We ran r²SCAN on Ta4FeP (P4/mcc) and found that its volumetric mass density is 14.37 g cm⁻³, its decomposition energy (negative if stable) is 148 meV per atom, its E_coh is 7.02 eV per atom and its total density of states (TDOS) at EF is 0.46 per eV per atom. In experiments on it, the density is 14.45 g/cm³ (Nb4CoSi type, X-ray density, X-ray diffraction).

We ran r²SCAN on the (11-22) surface of Mg6Sn2Sb (P-3m1) and found that its vacuum work function is 4.21 eV.

We ran r²SCAN on the (10-1) surface of ZnAlNOF6 (C2/m) and found that its specific surface energy is 0.49 J m⁻².

We ran HSE06 on CaSb2Te4 (R-3m) and found that its theoretical band gap Eg is 0.87 eV.

When LuMoC2 (P63/mmc) is calculated with PBEsol, the G is 138 GPa and the elastic modulus is 350 GPa.

When SrHfV2WO11 (Cc) is calculated with a fit to the RPA's screening (on r²SCAN's bands), the inverse screening length is 1.30 Å⁻¹.

When Ba2ZrTe2Se2 (Pbam) is calculated with r²SCAN+rVV10, the bulk modulus B0 is 40 GPa.

When Zr5Mo (C2/m) (spin-orbit: if heavy) is calculated with linear response in r²SCAN, the EPC constant λ is 0.98.

When CoNi (I41/amd) is calculated with r²SCAN, the maximum on-site magnetic moment is 1.99 Bohr magnetons, the magnetisation μ0M is 1.40 T, the abs((N_↑ − N_↓)/(N_↑ + N_↓)) at EF is 65 % and the magnetic energy difference ΔE = E_other − EFM (lowest-energy other order) is 143 meV per magnetic atom. Experiment gives Co0.5Ni0.5 (alloy, Fm-3m) a saturation moment per atom of 1.14 μB. Experiment gives CoNi (Fm-3m) an ordered moment of 1.8 μB (for Co, neutron diffraction).

We ran r²SCAN+rVV10 on BeIn6As4Se4 (F-43m) and found that its G is 27 GPa and its elastic modulus is 69 GPa.

We ran r²SCAN on CaHf3N4 (Pm-3m) and found that its magnetic moment per atom is 0.00 μB/atom.

When GdYH2O2 (P-4m2) (temperature: 300) is calculated with Boltzmann equation in r²SCAN (remark: without scattering by spins), the direction-averaged lattice contribution to the thermal conductivity at 300 K from Boltzmann transport theory at the r2SCAN level is 23.84 W/m·K, the r2SCAN phonon thermal conductivity κph in the direction of poorest heat conduction at 300 K is 21.6 W/m·K and the κL anisotropy (max/min) at 300 K from the r²SCAN phonon BTE is 1.15.

When orthorhombic Sr2ScGaO5 is calculated with r²SCAN, the G is 63 GPa and the elastic modulus is 162 GPa.

We ran Boltzmann equation in PET-OMat, on a structure that the potential relaxed and DFT didn't on Mg2VO3 (P-3m1) (temperature: 300) and found that its MLIP-BTE ⟨κ_lat⟩ at 300 K is 20.80 W/m·K, its κph at 300 K along the most thermally conductive direction, from the BTE using a machine learning potential (MLP) is 22.29 W/m·K, its Boltzmann-transport lattice thermal conductivity κl along the poorest-conducting direction at 300 K from a machine-learned force field is 17.80 W/m·K, its ratio of maximum to minimum directional lattice thermal conductivity at 300 K from the Boltzmann transport equation with a machine learning interatomic potential is 1.25, its Tr(κL)/3 of the isotope-pure crystal at 300 K from the phonon Boltzmann equation with an ML interatomic potential is 21.86 W/m·K and its MLIP-BTE average phonon linewidth normalized by frequency at 300 K is 0.98 %.

We ran r²SCAN on NiZnAl4 (P4/mcc) (spin-orbit: if heavy) and found that its lowest principal resistivity ρ_min at 300 K (phonon scattering only) is 8.04 μΩ·cm, its resistivity anisotropy ρ_max/ρ_min is 1.20, its r2SCAN Ziman electron-phonon resistivity at 77 K, SOC-corrected where applicable is 1.24 μΩ·cm, its r2SCAN phonon-limited temperature coefficient of resistivity α at 300 K with any correction for spin-orbit coupling is 0.374 % per K, its r2SCAN Drude scattering time τ of electrons at 300 K, including any SOC correction is 10.2 fs and its plasma energy ħω_p calculated with r2SCAN, including any SOC shift is 7.52 eV.

We ran r²SCAN on the (0001) surface of Ti4GeB4N (P63/mmc) and found that its specific surface energy is 2.56 J m⁻².

We ran r²SCAN+rVV10 on Ga3N2O2F11 (C2/c) and found that its ΔHf is -2.14 eV per atom.

We ran r²SCAN+rVV10 on the (103) surface of ordered In0.8Ga0.2N (P21) and found that its specific surface energy is 1.77 J m⁻².

We ran r²SCAN+D4 on Si2Te (Cmcm) and found that its magnetic moment per atom is 0.00 μB/atom.

We ran r²SCAN on 2H-silicon and found that its theoretical smallest valence-to-conduction band separation at the same k-point is 1.36 eV. When Si (diamond structure, Fd-3m) is measured, the smallest direct gap is 3.35 eV (at Gamma point).

When thallium phosphide (TlP) (P212121) is calculated with r²SCAN+rVV10, the magnetic moment per atom is 0.00 μB/atom.

We ran r²SCAN+rVV10 on BeGa2GeN4 (I-4) and found that its volumetric mass density is 5.64 g cm⁻³, its decomposition energy (negative if stable) is 18 meV per atom and its E_coh is 4.90 eV per atom.

When Sr2AuSb (Fm-3m) is calculated with HSE06, the theoretical smallest valence-to-conduction band separation at the same k-point is 0.98 eV.

When the (10-10) surface of Cs2Rb3KTa2O8 (R3) is calculated with r²SCAN, the specific surface energy is 0.23 J m⁻².